Computed values

Formula, Symmetry, System, Functional, Density of states within about 0.4 eV of the Fermi level [states/eV per atom]
platinum telluride PtTe2, P-3m1, "substitutional Sb on the Te site (Sb_Te), 16.7% Sb", r²SCAN, 0.269
BaSrNb2O6, P4/mmm, "neutral O vacancy (site 3 of 3), 30-atom cell", GGA-PBEsol, 0.272
scandium titanium nitride ScTi3N4, Pm-3m, "substitutional In on the Ti site (In_Ti), 1 in 12", revPBE, 0.373
diamond-cubic Ge, Fd-3m, "Ga substitutional (Ga_Ge), 1 in 32", GFN1-xTB (tight binding), 0.187